| Formula | Space group | Functional | DOS within ~0.4 eV of E_F [states/eV per atom] | Spin polarization P close to the Fermi level [%] | Largest on-site spin moment [μB] |
|---|---|---|---|---|---|
| Hf1 Mn1 Zn1 | Ama2 | RPBE | 0.950 | -23.28 | 2.722 |